Calculated properties

the aqueous cleavage of the Si-O bond of Si(OH)2F-OH by F⁻ with NH4⁺, 3 further explicit waters, etchant at 1 mol/L, its parts already together, associative path
functional: ωB97M-V/C-PCM//B3LYP-D4
remark: this method missed its lab check; a structure keeps a stray imaginary mode
Gibbs free energy of the second intermediate (adduct) relative to the separated reactants at 25 °C: 35.7 kJ/mol